Computed values

Compound, Symmetry, System, Theory, Remark, Result
Si vacancy with N in place of C beside it near the interface of nitrided SiO2 on the polar faces of 4H-SiC, -, "interface 1 of nitrided SiO2 on Si-face 4H-SiC (0001), 3.2 Å into the 4H-SiC", TASK, one site in one model; a broken-symmetry spin state; the same calculation in HSE06 missed its lab check, "trap energy ET − EV for the 0/-1 transition, with EV of 4H-SiC 1.08 eV"
half-monolayer (2×1) phase of O in triply coordinated sites on W(110), -, "C atom (in CO; bonded to O, and to 3 W of the surface) of reacted Mo(CO)6 (split into C5MoO5 (on O) and CO (on W)), 0.88 nm⁻² coverage", PBEsol ΔSCF on r²SCAN+rVV10 geometries, "its lab check passed, but had no case like this; other products may be lower", "C 1s core-level binding energy (CLBE, Fermi-level reference, aligned to one measured peak) 285.27 eV"
"amorphous mixed oxide of indium, gallium and zinc in the atomic proportions 2:1:3", -, "mean spectrum of 56 random O atoms, no defects present, broadening width 1 eV, energy scale anchored to the peak measured in ZnO", r²SCAN with half a core hole, not checked against measurements; a learned potential made the glass, "O K-edge XANES peak height (absolute cross section, peak 1 of 2) 0.95 Mb; σ_peak (O K-edge, 2nd of 2 peaks) 0.96 Mb"
MoC, P-6m2, "dissolved Rh, rich limits set by the pure elements or spontaneous vacancies, ignoring other compounds", optB86b-vdW on r²SCAN geometries, not checked against measurements, "activation energy for interstitial diffusion at equilibrium under Mo-rich conditions, referenced to the most stable site 8.07 eV; activation energy for interstitial diffusion at equilibrium under C-rich conditions, referenced to the most stable site 8.52 eV"
Mo3Si, "Pm-3n, cubic", "Al diffusion via vacancies, on the Mo sublattice, in a pair with one Mo vacancy", optB86b-vdW on r²SCAN geometries, not checked against measurements; an upper bound; activation energies built on it missed their lab check, "3D migration barrier 2.33 eV; highest saddle-point energy for solute jumps, relative to the most stable solute–vacancy pair 1.39 eV"
hydroxylated monoclinic HfO2(-111) surface bearing 2.3 terminal OH and 2.3 bridging OH per nm², -, "reaction O-H* + SiBr4 → O-SiBr3* + HBr (first ligand exchange), in-plane supercell area of 1.31 nm²", rev-vdW-DF2//r²SCAN+rVV10, not checked against measurements; other bonds change too, ΔE_rxn (separated reactants → separated products) -0.80 eV; desorption energy of the gaseous byproduct -0.08 eV
an SnS-type monolayer of SnS, -, "at +2% biaxial strain, in a form that is relaxed from a start with the two planes slid opposite ways, and the metals close together between the chalcogens, on the polar form's lattice", DFT (LDA), not checked against measurements, total energy with respect to the polar structure 432.64 meV per 4-atom cell
(101) surface of α-cristobalite SiO2 with a single-silanol density of 4.9 nm⁻², -, "C atom (in C6H17N3Zr; bonded to 2 H and N) of the adsorbed product of the step O-Zr(NMe2)3* + H → O-Zr(NMe2)2(NMeCH2)* + H2 (earlier: Zr(NMe2)4 binds at O-H and loses NMe2 as HNMe2), 0.61 nm⁻² coverage", r²SCAN+rVV10, the product may have lower forms, carbon–hydrogen bond length 1.08 angstrom; carbon–nitrogen bond length 1.35 angstrom; vertical position with respect to the top non-H surface atom prior to adsorption 3.7 angstrom
α-Al2O3, R-3c, "F on O's site next to Mg on Al's site, charge +1, spin 1/2, about C1 symmetry, nucleus: Mg with 1 F at 1.93 Å and 5 O at 1.93 to 2.22 Å, part of the defect, 2.22 Å from the atom with the most spin", DD-PBE0 on HSE06 geometries, "HSE06, which gave the structure, may spread the hole too far", ²⁵Mg nuclear quadrupole coupling constant 17.2 MHz; Voronoi spin population of the atom 0.006 electrons
antipolar orthorhombic (Pbca) HfO2 with Sc on 6.25% of the cation sites and W on 3.12% of the cation sites, -, "stress-free, one quasi-random Hf29Sc2WO64 cell", DFT-r2SCAN, not checked against measurements, computed band-gap energy (counting any defect levels) 2.92 eV
formation of Pt(CH2)(CH3)(CO)2 and H2O from Pt(CH3)2(CO)2 and OH via gas-phase abstraction, -, -, ωB97X-D3(BJ), -, "C–H bond distance (reacting bond, first reactant) 1.10 angstrom; Mayer's bond order for the reacting carbon-hydrogen bond in the first-listed reactant 0.95; Hirshfeld partial charge on the Pt atom of the first reactant 0.27 e; partial charge on the reacting carbon atom of the first reactant (Hirshfeld) -0.26 e"
O_i near the SiO2/Si-strained Si0.5Ge0.5(001) interface, -, "Si0.5Ge0.5 side of interface 1, 0.1 Å in, coordinated by 2 Si when charged 0 and by 2 Si when charged -2", DFT-r2SCAN, one site in one model; one charge is only metastable; its rebonding leaves an atom further out short of a bond; the same calculation in HSE06 missed its lab check, "trap energy ET − EV for the 0/-1 transition, with respect to the Si0.5Ge0.5 valence band 2.78 eV; trap energy ET − EV for the 0/-2 transition, with respect to the Si0.5Ge0.5 valence band 1.50 eV"
a free-standing (111) film of 6 cation layers cut from polar orthorhombic (Pca21) ZrO2, -, "polar axis c, with 1 × (OH⁻ added on the positive face and H⁺ added on the negative face), doped with 2 Gd for Zr and 1 O vacancy per 46 Å² cell, dopants in the outermost cation layer at the polarization's positive face", r²SCAN on r²SCAN+rVV10 geometries, not checked against measurements; includes a lasting rearrangement of the host; sensitive to the arrangement of H, change in vacuum-level offset upon doping (positive-polarization face minus negative-polarization face) -0.80 eV
Mn5/Rh(111), -, "lowest-energy isomer identified, without surface reaction", DFT-PBEsol, the same calculation in r2SCAN+rVV10 missed its lab check, island binding energy per atom with respect to well-separated adatoms (> 0 if bound) 0.25 eV; E_(N−1) + E1 − EN (adsorbed clusters and isolated adatom) 0.42 eV; cluster binding energy per atom with respect to atoms in vacuum (> 0 if bound) 4.23 eV; energy required to break up into separate 3- and 2-atom clusters on the surface 0.58 eV
reaction Ni(iPr-amd)2* → Ni(CH3CH(CH3)NC(CH3)NC(CH3)CH3)(iPr-amd)* + H* on Al/Ni-terminated NiAl(110) precovered with 12.2 Al per nm², -, "1.64 nm² cell, iPr-amd: N,N'-diisopropylacetamidinate", harmonic transition-state theory on r²SCAN+rVV10//rev-vdW-DF2, "the same calculation in rev-vdW-DF2 missed its lab check on clean surfaces' barriers; the surface itself rearranges; may be too fast, as any rise to the separated fragments isn't counted", log10 of the forward rate constant in s⁻¹ at 200 °C 5.4; log10 of the forward rate constant in s⁻¹ at 300 °C 6.7; log10 of the forward rate constant in s⁻¹ at 400 °C 7.7; log10 of the reaction probability per incident gas molecule at 300 °C 0.0
wurtzite GaN, "P63mc, hexagonal", "Rh_Ga defect, charge +1, spin 1/2, about C1 symmetry, nucleus: Ga with 4 N at 1.93 to 1.99 Å, 3.24 Å from the atom with the most spin", DD-PBE0 on HSE06 geometries, the isotropic part lacks core polarization, isotropic hyperfine parameter a(⁶⁹Ga) 30.2 MHz; anisotropic part (A∥ − a_iso)/2 of the ⁶⁹Ga hyperfine interaction 2.05 MHz